{"compound": "amorphous InGaZnO4 of low density (5.24 g/cm³)", "system": "O atom (neighbours Ga at 1.80 Å (which has 4 O), Zn at 1.95 Å (4 O), Ga at 1.95 Å (5 O)), defect-free, quenched sample 2, 1 eV broadening, energy scale calibrated to ZnO's measured peak", "method": "LAK with a full core hole on r2SCAN geometries", "remark": "such values missed their lab check; a learned potential made the glass", "onset energy of the oxygen K-edge NEXAFS spectrum at the 0.25 Mb level [eV]": 532.28, "center of mass of the O K-edge XAS spectrum between 528 and 548 eV [eV]": 538.41, "X-ray energy at which the O K-edge absorption has its only peak [eV]": 534.9}